Simulation summary

1. initially clean Ag(111) after adsorption of 10.4 I atoms per nm², reaction I(g) → I(surface), A = 0.86 nm² per surface cell: rev-vdW-DF2//r2SCAN+rVV10 (remark: r2SCAN+rVV10 missed its lab check; a rebuilt layer, which a real surface needn't reach) average ΔE of reaction over the coverage range from zero to the present coverage -2.12 eV
2. Ge-alloyed BaTiO3 perovskite with 1 Ge on the Ti sublattice per 8 formula units, fully optimized at 0 GPa, space group R3m, pseudocubic axes chosen so that a ≤ b ≤ c: PBEsol (remark: not checked against measurements; the cell is polar, so this may be a frozen ferroelectric's response; includes local shifts around the defects) ionic polarization calculated from formal charges 16.6 μC cm⁻²
3. F on O's site in amorphous In-Ga-Zn oxide (In:Ga:Zn = 5:1:6), at an O site originally bonded to In at 2.03 Å, Zn at 2.05 Å, In at 2.09 Å, Zn at 2.44 Å, Fermi level at the conduction band minimum, against ½F2 and ½O2: HISS (remark: a learned potential made the glass; not checked against measurements; one site in one model) charged-state formation energy (q = +1) -1.18 eV
4. native oxide of molybdenum, modeled as amorphous MoO3 with 4.1 OH per nm², (ethylcyclopentadienyl)(pyrrolyl)ruthenium adsorbed, in-plane cell area 1.46 nm², pressure of the gas 10 Pa: transition-state theory on r2SCAN+rVV10 (remark: not checked against measurements; one patch of a glass that a learned potential made) log10 of the equilibrium fractional coverage of the molecular (non-dissociated) precursor state at 250 °C, ignoring its reactions -1.3